Simulation summary

- Zr₂Nb₄Mo₂Si₃Ge [No. 5]: r²SCAN mean distance d_avg of the 15 nearest atoms from the Nb site 3.058 Å